{"formula": "rhombohedral TiW2N3", "sg": "R32", "xc": "r²SCAN", "volume [Å³ per atom]": 10}
{"formula": "HgGaAlTe2SSe", "sg": "P1", "xc": "r²SCAN", "volume [Å³ per atom]": 29}